Calculated properties

Cd8Se4TeS3 in R3m, no. 160
functional: LDA
remark: doubtful: it includes the strain energy of another functional's geometry
ΔE_mix vs. R3m Cd2SeTe and R3m Cd2SeS: 7.818 meV atom⁻¹

Cd4Se2TeS in Pm, no. 6
functional: Stillinger-Weber (force field)
ΔE_mix vs. R3m Cd2SeTe and R3m Cd2SeS: 10.36 meV atom⁻¹